An aluminum-on-tin substitution (site 3 of 5) in Sn7GeO8 [#99] (substituted fraction x = 1/14) was studied in DFT-HSE06 (remark: doubtful: it includes the strain energy of another functional's geometry), where its substitution energy equals -1.30 eV.

Within DFT-r2SCAN, a gallium-on-germanium substitution in KGeCl3 [#11] (substituted fraction x = 1/6) is found to have a substitution energy of 0.05 eV.

Within DFT-r2SCAN, an aluminum-on-gallium substitution in GaSr4Si3 [#25] (substituted fraction x = 1/4) is found to have a substitution energy of 0.49 eV.

A phosphorus-on-arsenic substitution (5-fold site) in ZrHfGe2As2 [#99] (substituted fraction x = 1/8) was studied in DFT-HSE06, where its substitution energy equals -0.04 eV.